| Formula | Space group | Theory | Atomic volume [Å^3/atom] |
|---|---|---|---|
| rhombohedral YTiN<sub>2</sub> | R-3m | r2SCAN-L | 11.7 |
| cubic Ni<sub>3</sub>PtSi<sub>8</sub> | Pm-3m | HSE06 hybrid DFT | 13.7 |